When a (001)-oriented SiGe surface (space group Pmma) (16.6 Å film with H-terminated surfaces) is calculated with HSEsol+SOC, the computed minimum vertical band gap is 1.295 eV.

We ran HSE06 on the (110) surface of Ga2AsBi (space group I-42d) (14.9 Å film) and found that its computed minimum vertical band gap is 0.788 eV.

When a (100)-oriented CdZn2STe2 surface (space group I-4m2) (6.3 Å slab) is calculated with PBEsol, the computed minimum vertical band gap is 1.062 eV.

We ran HSE06 on a (10-10)-oriented CsMgI3 surface (space group P63/mmc) (14.1 Å slab) and found that its computed minimum vertical band gap is 4.471 eV. As measured, bulk CsMgI3 (CsNiCl3 type, P63/mmc) has a band gap of 4.8 eV (approximate value).

When In2Ga2P3As (space group P3m1) is calculated with HISS, the computed minimum vertical band gap is 1.242 eV.

When a (110)-oriented CaPtAs surface (space group Pmc21) (7.8 Å slab) is calculated with HSE06, the computed minimum vertical band gap is 0.508 eV.

We ran vdW-DF2 on Na4GaI5 (space group C2/m) and found that its computed minimum vertical band gap is 3.449 eV.

We ran HSE06+D3(BJ) on Bi2O2BrI (space group P4mm) and found that its computed minimum vertical band gap is 2.810 eV and its directional harmonic mean hole mass ⟨1/m_h*⟩⁻¹ is 0.641 mₑ.

When Rb3TaSe2Po2 (space group Fmm2) is calculated with HSE06, the computed minimum vertical band gap is 2.152 eV and the directional harmonic mean hole mass ⟨1/m_h*⟩⁻¹ is 0.832 mₑ.

When the (010) surface of MgHgZnTe3 (space group Cm) (6.7 Å film) is calculated with r²SCAN+D4, the computed minimum vertical band gap is 1.991 eV.

When a (100)-oriented Mo2RuTe4 surface (space group P-1) (13.8 Å slab) is calculated with HSE06, the computed minimum vertical band gap is 0.639 eV.

We ran r²SCAN on a (100)-oriented KAg3Te2 surface (space group C2/m) (15.7 Å slab) and found that its computed minimum vertical band gap is 0.628 eV.